Simulation summary

Formula  Symmetry  Method  Remark  Result
BiInSeS2  P21/m  r2SCAN + SOC  -  valence spin splitting 0.00 meV; valence spin splitting coefficient α 0.00 eV Å; conduction spin splitting 0.00 meV; conduction spin splitting coefficient α 0.00 eV Å
Ti2P  P-62m  r2SCAN  -  interband ε2 (3 eV) 14; interband ε2 (5 eV) 9.3
Mn2VSn  Fm-3m  r2SCAN  -  nearest neighbours (Mn–Sn) 2.75 Å; nearest neighbours (Mn–V) 2.75 Å
galena (PbS)  Fm-3m  r2SCAN+rVV10  -  mean Bader basin volume (Pb) 24.4 Å³; mean Bader basin volume (S) 28.1 Å³
TiIr2Al3  Pmc2_1  r2SCAN  -  formation energy -0.9 eV/atom
Ag6I5Cl  P3m1  r2SCAN+rVV10  -  nearest neighbours (Ag–Cl) 2.60 Å; nearest neighbours (Ag–I) 2.83 Å
MnVS4  P2/m  r2SCAN+rVV10  -  interband ε2 (3 eV) 8.6; interband ε2 (5 eV) 8.1
U3TiGe5  P6_3/mcm  r2SCAN  -  mean Bader charge (U) 1.32 e; mean Bader charge (Ti) 1.25 e; mean Bader charge (Ge) -1.04 e
Tl2SeCl6  Fm-3m  r2SCAN+rVV10  -  volume 26 Å³/atom
La7Zn3  C2/m  r2SCAN  -  elastic constant (C11) 67.6 GPa; elastic constant (C12) 24.1 GPa; elastic constant (C13) 23.9 GPa; elastic constant (C22) 54.4 GPa; elastic constant (C23) 25.1 GPa; elastic constant (C33) 51.5 GPa
MnPtCu14  Amm2  r2SCAN  -  sizes of spin moments (with spin-orbit coupling, Mn) 3.89 μB
MgGeBr4  C2/m  r2SCAN+rVV10  -  electron mass (along b) 0.31 m_e; electron mass (at 3° from c) 0.42 m_e; electron mass (at 3° from the normal to the bc plane) 2.8 m_e
Zn3I2Cl4  P-4m2  r2SCAN+rVV10  -  distance to the next valence band 0.79 eV
Ta4PtC2  Cmcm  r2SCAN  -  volume 14 Å³/atom
Mg2MnTeO6  R3  r2SCAN+U  -  elastic constant (C11) 266 GPa; elastic constant (C12) 115 GPa; elastic constant (C13) 85.9 GPa; elastic constant (C33) 244 GPa; elastic constant (C44) 62.0 GPa; elastic constant (C14) 14.2 GPa
Mn2CrTi3(PO4)6  R3  r2SCAN+U  -  site moments (Cr) -2.40 μB
Tl6TeO12  R-3  r2SCAN  -  shear modulus 43.1 GPa; Young's modulus 117 GPa; Poisson ratio 0.36; density 9.91 g/cm³; hydrostatic bulk modulus 136 GPa; universal anisotropy index 0.46
CsNb6I11  P6_322  r2SCAN+rVV10  -  mean Bader charge (Cs) 0.86 e; mean Bader charge (Nb) 0.88 e; mean Bader charge (I) -0.56 e
Al7BN8  Cm  GW (G₀W₀@r2SCAN)  -  quasiparticle weight at valence top 0.80; quasiparticle weight at conduction bottom 0.83
HgSnSe  Cmcm  HSE06  -  calculated band gap 0.0 eV
CsKNbSeS2  P-1  r2SCAN+rVV10  -  electron mass (at 7° from [1−1−1]) 0.94 m_e; electron mass (at 5° from a) 2.6 m_e; electron mass (at 12° from [01−1]) 4.0 m_e
CaMgSi2O6  C2/c  r2SCAN  -  mean Bader basin volume (Ca) 11.5 Å³; mean Bader basin volume (Mg) 5.5 Å³; mean Bader basin volume (Si) 2.8 Å³; mean Bader basin volume (O) 17.1 Å³
C9H9Br3  P-1  r2SCAN+rVV10 shifted to the HSE06 gap  -  refractive index at long wavelengths 1.85; electronic permittivity 3.42; refractive index at 589 nm 1.90; birefringence at long wavelengths 0.359; birefringence at 589 nm 0.401; Abbe number 25
SrLa2P2N6  P-1  r2SCAN  -  nearest neighbours (P–N) 1.56 Å; nearest neighbours (Sr–N) 2.53 Å; nearest neighbours (La–N) 2.57 Å
Ru2GaSn  Fm-3m  r2SCAN  -  formation energy -0.2 eV/atom
LaRh2Pt  R-3m  r2SCAN  -  mean Bader basin volume (La) 19.7 Å³; mean Bader basin volume (Rh) 17.4 Å³; mean Bader basin volume (Pt) 19.2 Å³
Y3Mn2N6  I4/mmm  HSE06  -  calculated band gap 0.0 eV
MgZrRh  P4/nmm  r2SCAN  -  colour CIELAB (L*) 78; colour CIELAB (a*) -1; colour CIELAB (b*) -4; colour CIELAB (C*) 4
(C4H6O6)(C4H4N2)  P1  HSE06  -  calculated least direct gap 4.52 eV; calculated band gap with spin-orbit coupling 4.37 eV
Ba2PdS3  Immm  r2SCAN+rVV10  -  absorption of a small sphere in water (400 to 700 nm) 6.5 μm²/μm³; absorption of a small sphere in water (700 to 1350 nm) 6.1 μm²/μm³
TmYH2Br4  P-6m2  HSE06  4f levels left out  calculated band gap 4.6 eV
Mg2Ni12Si7  P-6  r2SCAN  -  states at the Fermi level per eV per atom of its element (Ni 3d) 0.45; states at the Fermi level per eV per atom of its element (Si 3p) 0.41